First-principles data

Crystal, Space group, Case, Functional, Remark, Work function [eV]
(001) AuY5Te4 surface, No. 87, 9.1-Å-thick slab, DFT-PBEsol, -, 3.2
(100) Sn2Ti3N5 surface, No. 12, 10.0-Å-thick slab, DFT-r2SCAN, -, 3.8
(010) Al6CuCo5 surface, No. 65, 18.2-Å-thick slab, DFT-PBEsol, -, 4.8
(100) Ru2HfSi2 surface, No. 139, 6.1-Å-thick slab, DFT-r2SCAN, -, 4.7
(100) CuNiNb6 surface, No. 139, 11.6-Å-thick slab, HISS, -, 4.4
(100) W3TiN4 surface, No. 44, 4.3-Å-thick slab, DFT-HSE06, -, 4.1
SrAu4ZnIn, I-4m2, "(100) surface, 3.5 Å film", DFT (LDA), doubtful, 5.0
(110) Zn4AuPd3 surface, No. 123, 6.1-Å-thick slab, DFT-r2SCAN, -, 4.6